Calculated properties

* monoclinic rubidium tantalate, +3.6% strain along [010], no Poisson relaxation: HSE06@PBE calculated direct band gap 5.325 eV